{"compound": "CuCd4O5", "space_group": "P-1", "system": "start: HSE06", "method": "DFT (HSE06)", "HSE06 starting-point band gap for G0W0 [eV]": 1.11}